Simulation summary

Q: What does r2SCAN+rVV10 give for Mo(CO)6 adsorbed on an amorphous Si2N2O surface terminated with 1.7 NH2, 3.4 OH and 3.4 NH groups per nm² (molecular adsorption, coverage 0.85 nm⁻²) (remark: one small patch, and a learned potential made the glass; the surface is metastable, as it has a lower form)?
A: The shortest nonbonded distance from adsorbate O to surface Si is 3.18 Å.

Task: estimate the r²SCAN result for a free-standing 0.49 nm thick (100) film of PtAl (P213) (4 atomic layers, both faces Al/Pt-terminated and cut 0.92 Å above the next Al/Pt layer).
Answer: relaxed interlayer spacing (layers 1 and 2 from the top) 0.643 Å, relaxed interlayer spacing (layers 2 and 3 from the top) 1.761 Å and relaxed interlayer spacing (layers 3 and 4 from the top) 0.643 Å

Task: estimate the a collision-limit estimate on ωB97M(2)//PBE0-D3(BJ) result for the gas-phase reaction SiCl2(OH)2 → SiCl(OH)2 + Cl (remark: not checked against measurements).
Answer: log10 of an upper bound on the high-pressure rate constant in s⁻¹ (200 °C) -35.7, log10 of an upper bound on the high-pressure rate constant in s⁻¹ (300 °C) -26.4 and log10 of an upper bound on the high-pressure rate constant in s⁻¹ (400 °C) -19.9

Q: What does r2SCAN on r2SCAN+rVV10 geometries give for the reaction Si-N + HF → Si-F + H-N of one molecule with one Si-N bond in amorphous hydrogenated silicon carbonitride (a-SiCN:H) containing 21 at.% hydrogen (Si46N32C26H28 model) (single bond of length 1.81 Å chosen for a low saddle-point energy, nearest neighbours 2 N and 2 C for the attacked Si and 3 Si for the leaving N, angles to the bond at the latter 95° and 130°) (remark: the same calculation in r2SCAN+rVV10 missed its lab check on reaction energies; the glass is a bond-switching model; this glass's gap and easiest reactions may be those of defects)?
A: The reaction energy (from the free gas and the empty glass, negative if favourable) is -1.09 eV.